Computed values

gas-phase silylation NbCp(CO)4 + SiH4 → Nb(SiH3)(CO)4 + CpH by ωB97X-D3(BJ) (remark: an atom bridges the metal and another atom in the product) => Nb-Si distance (new bond in the first product) 2.40 Å, Nb-Si Mayer bond order (new bond in the first product) 1.02, Hirshfeld charge on the Nb in the first product 0.31 e